When the reaction O-Hf(C5H5)(NMe2)2* + NH3 → O-Hf(NH2)(NMe2)2* + CpH (co-reactant's ligand exchange; following O-H* + HfCp(NMe2)3 → O-Hf(C5H5)(NMe2)2* + HNMe2; the grafted Hf is bonded to one O of the surface) on silanol-terminated SiO2(101) in the α-cristobalite structure, α_OH = 4.9 OH/nm² (single silanols only) (1.63 nm² simulation cell) is calculated with transition-state theory on HSE06-D3(BJ)//r2SCAN+rVV10 (remark: r2SCAN+rVV10 missed its lab check on barriers; a barrierless path may exist; a higher saddle may lie on the way; the products lie above the transition state), the log10 of the reaction rate per free site in s⁻¹ from the gas at 1 Torr and 100 °C is -7.7, the log10 of the reaction rate per free site in s⁻¹ from the gas at 1 Torr and 200 °C is -5.5, the log10 of the reaction rate per free site in s⁻¹ from the gas at 1 Torr and 300 °C is -4.0, the log10 of the reaction rate per free site in s⁻¹ from the gas at 1 Torr and 400 °C is -3.0, the common logarithm of the rate constant in s⁻¹ for the adsorbed reactant to cross the barrier at 100 °C is -6.1 and the common logarithm of the rate constant in s⁻¹ for the adsorbed reactant to cross the barrier at 200 °C is -2.1.
When the reaction C2H2(g) → C2H2* (addition to dangling bonds; one C atom bonds to each site) at the two atoms of one dimer (bare Si and bare Si) on otherwise H-covered 3C-SiC(001)-2×1 (1.52 nm² simulation cell) is calculated with transition-state theory on RPBE//r2SCAN+rVV10 (remark: r2SCAN+rVV10 missed its lab check on barriers; a barrierless path may exist; its electronic state is in doubt; the saddle may be that of another motion), the log10 of the reaction rate per free site in s⁻¹ from the gas at 1 Torr and 1600 °C is 3.4.
We ran transition-state theory on r2SCAN+rVV10 on the reaction Si-H* + MoCl5 → Si-Cl* + MoHCl4 (ligand's swap with surface hydrogen) on Si(100)-(2×1)-H with singly H-terminated dimer atoms (1.18 nm² simulation cell) (remark: not checked against measurements) and found that its log10 of the reaction rate per free site in s⁻¹ from the gas at 1 Torr and 100 °C is -0.1, its log10 of the reaction rate per free site in s⁻¹ from the gas at 1 Torr and 200 °C is -0.1, its log10 of the reaction rate per free site in s⁻¹ from the gas at 1 Torr and 300 °C is -0.1, its log10 of the reaction rate per free site in s⁻¹ from the gas at 1 Torr and 400 °C is 0.0, its common logarithm of the rate constant in s⁻¹ for the adsorbed reactant to cross the barrier at 100 °C is 2.9 and its common logarithm of the rate constant in s⁻¹ for the adsorbed reactant to cross the barrier at 200 °C is 4.8.
We ran transition-state theory on r2SCAN+rVV10 on the etch step (*Ge)2(*SiH)GeH + H2O(g) → (*Ge)2(*SiH)Ge(OH) + H2(g) (H2O replacing H) on (100)-(2×1) Si0.5Ge0.5 with one H on each dimer atom (in-plane supercell area: 1.22 nm2) (remark: this method missed its lab check on barriers; one random arrangement of the alloy) and found that its log10 of the reaction rate per free site (s⁻¹) from the gas at 1 Torr and 25 °C is -20.9, its log10 of the reaction rate per free site (s⁻¹) from the gas at 1 Torr and 250 °C is -10.9, its log10 of the reaction rate per free site (s⁻¹) from the gas at 1 Torr and 600 °C is -5.4, its lg(k/s⁻¹) at 25 °C, reactant already adsorbed is -15.4 and its lg(k/s⁻¹) at 250 °C, reactant already adsorbed is -4.0.
We ran transition-state theory on rev-vdW-DF2//r2SCAN+rVV10 on the reaction SiH3CH3(g) → SiH2CH3* + H* (dissociative adsorption; SiH2CH3 goes to the Sb atom and H to the Si atom) at the two atoms of one dimer (bare Si and bare Sb) on clean Si(001)-(2×1) (2.36 nm² simulation cell) (remark: r2SCAN+rVV10 missed its lab check on barriers) and found that its log10 of the reaction rate per free site in s⁻¹ from the gas at 1 Torr and 400 °C is -0.4, its log10 of the reaction rate per free site in s⁻¹ from the gas at 1 Torr and 600 °C is 0.2, its log10 of the reaction rate per free site in s⁻¹ from the gas at 1 Torr and 800 °C is 0.6, its log10 of the reaction rate per free site in s⁻¹ from the gas at 1 Torr and 1000 °C is 0.9, its common logarithm of the rate constant in s⁻¹ for the adsorbed reactant to cross the barrier at 400 °C is 7.1 and its common logarithm of the rate constant in s⁻¹ for the adsorbed reactant to cross the barrier at 600 °C is 8.3.
We ran transition-state theory on RPBE//r2SCAN+rVV10 on the reaction GeH4(g) + Cl* → H* + GeH3Cl(g) (exchange with a surface group; the two bonds swap partners) at a surface Sn atom next to Ge on Ge(001)-(2×1):Cl (2.56 nm² simulation cell) (remark: not checked against measurements) and found that its log10 of the reaction rate per free site in s⁻¹ from the gas at 1 Torr and 300 °C is -13.9, its log10 of the reaction rate per free site in s⁻¹ from the gas at 1 Torr and 400 °C is -11.4 and its log10 of the reaction rate per free site in s⁻¹ from the gas at 1 Torr and 500 °C is -9.6.
We ran transition-state theory on RPBE//r2SCAN+rVV10 on the etch step CH2F2(g) → CH2F (on 1 Mg and 1 O) + F (on 1 Mg) (CH2F2 breaking its C-F bond) on bare MgO(100) (1.41 nm² cell) (remark: not checked against measurements) and found that its log10 of the reaction rate per free site in s⁻¹ from the gas phase at 1 Torr and 25 °C is -39.5, its log10 of the reaction rate per free site in s⁻¹ from the gas phase at 1 Torr and 250 °C is -21.8 and its log10 of the reaction rate per free site in s⁻¹ from the gas phase at 1 Torr and 600 °C is -12.1.
We ran transition-state theory on HSE06-D3(BJ)//r2SCAN+rVV10 on the ligand transfer F* + HCl → Cl* + HF, which hands Cl to a top Hf atom (originally bonded to 6 F) on HfF4(100) surface (in-plane supercell area: 1.52 nm2) (remark: r2SCAN+rVV10 missed its lab check on barriers; the products lie above the transition state) and found that its log10 of the reaction rate per free site (s⁻¹) from the gas at 1 Torr and 150 °C is 2.3, its log10 of the reaction rate per free site (s⁻¹) from the gas at 1 Torr and 250 °C is 2.3, its log10 of the reaction rate per free site (s⁻¹) from the gas at 1 Torr and 350 °C is 2.3, its lg(k/s⁻¹) at 150 °C, reactant already adsorbed is 6.4, its lg(k/s⁻¹) at 250 °C, reactant already adsorbed is 7.6 and its lg(k/s⁻¹) at 350 °C, reactant already adsorbed is 8.4.
When the reaction AsH3(g) → AsH2* + H* (dissociative adsorption) at the two atoms of one dimer (bare Ge and bare Ge) on clean Si0.75Ge0.25(001)-2×1, strained to the lattice of Si (−1.0%) (2.36 nm² cell) is calculated with transition-state theory on r2SCAN+rVV10 (remark: this method missed its lab check on barriers; one random arrangement of the alloy), the log10 of the reaction rate per free site in s⁻¹ from the gas at 1 Torr and 400 °C is 3.0, the log10 of the reaction rate per free site in s⁻¹ from the gas at 1 Torr and 600 °C is 2.9, the log10 of the reaction rate per free site in s⁻¹ from the gas at 1 Torr and 800 °C is 2.9 and the log10 of the reaction rate per free site in s⁻¹ from the gas at 1 Torr and 1000 °C is 2.9.
When the etch step *Zr + *OH + HF(g) → *Zr-F + H2O(g) (HF turning OH into H2O) on hydroxylated monoclinic ZrO2(001), with 7.5 bridging OH per nm² (1.07 nm² cell) is calculated with transition-state theory on RPBE//r2SCAN+rVV10 (remark: not checked against measurements; the products lie above the transition state), the log10 of the reaction rate per free site (s⁻¹) from the gas at 1 Torr and 600 °C is 1.9.
We ran transition-state theory on HSE06-D3(BJ)//r2SCAN+rVV10 on the reaction GeCl4(g) → GeCl3* + Cl* (dissociative adsorption; the two halves go to facing atoms of two dimer rows) at whichever two nearby dimer atoms give the lowest path (bare Ge and bare Ge) on clean Ge(001)-(2×1) (2.56 nm² simulation cell) (remark: r2SCAN+rVV10 missed its lab check on barriers; a barrierless path may exist) and found that its log10 of the reaction rate per free site in s⁻¹ from the gas at 1 Torr and 400 °C is 4.3, its log10 of the reaction rate per free site in s⁻¹ from the gas at 1 Torr and 500 °C is 4.0, its common logarithm of the rate constant in s⁻¹ for the adsorbed reactant to cross the barrier at 300 °C is 10.5, its common logarithm of the rate constant in s⁻¹ for the adsorbed reactant to cross the barrier at 400 °C is 10.7 and its common logarithm of the rate constant in s⁻¹ for the adsorbed reactant to cross the barrier at 500 °C is 10.9.
We ran transition-state theory on rev-vdW-DF2//r2SCAN+rVV10 on the reaction AsH3(g) + CH3* → AsH2* + CH4(g) (exchange with a surface group; the molecule's H atom bonds to the surface group's C atom, and the rest of the molecule stays on the surface) at a surface Al atom on otherwise bare AlAs(110) (neighbouring As capped by H, 1.36 nm² simulation cell) (remark: not checked against measurements; the barrier may be largely the molecule's release from another site) and found that its log10 of the reaction rate per free site in s⁻¹ from the gas at 1 Torr and 400 °C is -4.8, its log10 of the reaction rate per free site in s⁻¹ from the gas at 1 Torr and 550 °C is -3.6, its log10 of the reaction rate per free site in s⁻¹ from the gas at 1 Torr and 700 °C is -2.7, its common logarithm of the rate constant in s⁻¹ for the adsorbed reactant to cross the barrier at 400 °C is 0.4, its common logarithm of the rate constant in s⁻¹ for the adsorbed reactant to cross the barrier at 550 °C is 2.5 and its common logarithm of the rate constant in s⁻¹ for the adsorbed reactant to cross the barrier at 700 °C is 3.9.
When the etch step Cl2(g) → Cl (on 1 O) + Cl (on 1 Ti) (Cl2 breaking its Cl-Cl bond) on clean rutile TiO2(110) surface (in-plane supercell area: 1.15 nm2) is calculated with transition-state theory on ωB97M-V//r2SCAN+rVV10 (remark: not checked against measurements; sensitive to the slab's thickness), the log10 of the reaction rate per free site (s⁻¹) from the gas at 1 Torr and 25 °C is -9.1, the log10 of the reaction rate per free site (s⁻¹) from the gas at 1 Torr and 250 °C is -4.4, the log10 of the reaction rate per free site (s⁻¹) from the gas at 1 Torr and 600 °C is -1.8, the lg(k/s⁻¹) at 25 °C, reactant already adsorbed is -8.3, the lg(k/s⁻¹) at 250 °C, reactant already adsorbed is 0.2 and the lg(k/s⁻¹) at 600 °C, reactant already adsorbed is 4.8.
We ran transition-state theory on r2SCAN+rVV10 on the etch step *ZnBr + HBr(g) → *ZnBr-Br + H (on 1 O) (HBr splitting its H-Br bond; once the site has reacted with 1 HBr) on bare surface of noncrystalline InGaZnO4 (at a site with one Zn that starts bonded to O at 1.95, O at 2.03, O at 2.04 and Br at 2.41 Å, 1.16 nm² cell) (remark: not checked against measurements; a barrierless path may exist; one patch of a glass that a learned potential made) and found that its log10 of the reaction rate per free site in s⁻¹ from the gas phase at 1 Torr and 600 °C is 4.3.
When the etch step CH3Cl(g) → CH3 (on 1 O) + Cl (on 1 Al) (CH3Cl breaking its C-Cl bond) on clean (0001) facet of α-Al2O3 (in-plane supercell area: 1.37 nm2) is calculated with transition-state theory on r2SCAN+rVV10 (remark: not checked against measurements), the log10 of the reaction rate per free site (s⁻¹) from the gas at 1 Torr and 250 °C is -0.9, the log10 of the reaction rate per free site (s⁻¹) from the gas at 1 Torr and 600 °C is 0.1, the lg(k/s⁻¹) at 25 °C, reactant already adsorbed is -6.8, the lg(k/s⁻¹) at 250 °C, reactant already adsorbed is 1.2 and the lg(k/s⁻¹) at 600 °C, reactant already adsorbed is 5.5.
We ran transition-state theory on rev-vdW-DF2//r2SCAN+rVV10 on the reaction Si2H6(g) + H* → SiH3* + SiH4(g) (exchange with a surface group; the molecule's Si atom bonds to the surface group's H atom, and the rest of the molecule stays on the surface) at a surface P atom on slab of InP(001)-2×2 with an adlayer of H atoms (one H on each dimer, 1.39 nm² cell) (remark: not checked against measurements) and found that its log10 of the reaction rate per free site (s⁻¹) from the gas phase at 1 Torr and 400 °C is -7.1, its log10 of the reaction rate per free site (s⁻¹) from the gas phase at 1 Torr and 550 °C is -5.3, its log10 of the reaction rate per free site (s⁻¹) from the gas phase at 1 Torr and 700 °C is -4.0, its lg(k/s⁻¹) for passage over the barrier from the adsorbed state at 400 °C is -0.1, its lg(k/s⁻¹) for passage over the barrier from the adsorbed state at 550 °C is 2.1 and its lg(k/s⁻¹) for passage over the barrier from the adsorbed state at 700 °C is 3.7.
When the ligand transfer F* + SiCl4 → Cl* + SiFCl3, which hands Cl to a top Zn atom (originally bonded to 5 F) on ZnF2(110) surface (in-plane supercell area: 1.65 nm2) is calculated with transition-state theory on RPBE//r2SCAN+rVV10 (remark: r2SCAN+rVV10 missed its lab check on barriers), the log10 of the reaction rate per free site (s⁻¹) from the gas at 1 Torr and 150 °C is -12.3, the log10 of the reaction rate per free site (s⁻¹) from the gas at 1 Torr and 250 °C is -9.8 and the log10 of the reaction rate per free site (s⁻¹) from the gas at 1 Torr and 350 °C is -8.0.
We ran transition-state theory on rev-vdW-DF2//r2SCAN+rVV10 on the reaction AsH3(g) → AsH2* + H* (dissociative adsorption; AsH2 goes to the Ga atom and H to the Ge atom) at the two atoms of one dimer (bare Ge and bare Ga) on clean Ge(001)-(2×1) (2.56 nm² simulation cell) (remark: r2SCAN+rVV10 missed its lab check on barriers; a higher saddle may lie on the way) and found that its log10 of the reaction rate per free site in s⁻¹ from the gas at 1 Torr and 300 °C is 1.6, its log10 of the reaction rate per free site in s⁻¹ from the gas at 1 Torr and 400 °C is 1.8 and its log10 of the reaction rate per free site in s⁻¹ from the gas at 1 Torr and 500 °C is 2.0.
When the reaction N-H* + SiMe3Cl → N-SiMe3* + HCl (first ligand exchange) on β-Si3N4(0001) with mixed NH2 (6.0 per nm²) and NH (6.0 per nm²) termination (1.50 nm² simulation cell) is calculated with transition-state theory on rev-vdW-DF2//r2SCAN+rVV10 (remark: r2SCAN+rVV10 missed its lab check on barriers), the log10 of the reaction rate per free site in s⁻¹ from the gas at 1 Torr and 100 °C is -8.9, the log10 of the reaction rate per free site in s⁻¹ from the gas at 1 Torr and 200 °C is -7.2, the log10 of the reaction rate per free site in s⁻¹ from the gas at 1 Torr and 300 °C is -6.0, the log10 of the reaction rate per free site in s⁻¹ from the gas at 1 Torr and 400 °C is -5.2, the common logarithm of the rate constant in s⁻¹ for the adsorbed reactant to cross the barrier at 100 °C is -1.9 and the common logarithm of the rate constant in s⁻¹ for the adsorbed reactant to cross the barrier at 200 °C is 0.8.
We ran transition-state theory on r2SCAN+rVV10 on the reaction SiH4(g) → SiH3* + H* (dissociative adsorption) at the two atoms of one dimer (bare Si and bare Si) on Si0.25Ge0.75(001)-(2×1), clean surface (2.51 nm² simulation cell) (remark: this method missed its lab check on barriers; one random arrangement of the alloy) and found that its log10 of the reaction rate per free site in s⁻¹ from the gas at 1 Torr and 300 °C is 3.3, its log10 of the reaction rate per free site in s⁻¹ from the gas at 1 Torr and 400 °C is 3.2, its log10 of the reaction rate per free site in s⁻¹ from the gas at 1 Torr and 500 °C is 3.2, its common logarithm of the rate constant in s⁻¹ for the adsorbed reactant to cross the barrier at 300 °C is 10.1, its common logarithm of the rate constant in s⁻¹ for the adsorbed reactant to cross the barrier at 400 °C is 10.3 and its common logarithm of the rate constant in s⁻¹ for the adsorbed reactant to cross the barrier at 500 °C is 10.5.
When the etch step CH3Cl(g) → CH3 (on 3 Cu) + Cl (on 3 Cu) (CH3Cl breaking its C-Cl bond) on clean (111) surface of copper (in-plane supercell area: 0.88 nm2) is calculated with transition-state theory on RPBE//r2SCAN+rVV10 (remark: not checked against measurements), the log10 of the reaction rate per free site (s⁻¹) from the gas at 1 Torr and 25 °C is -14.7, the log10 of the reaction rate per free site (s⁻¹) from the gas at 1 Torr and 250 °C is -6.8 and the log10 of the reaction rate per free site (s⁻¹) from the gas at 1 Torr and 600 °C is -2.4.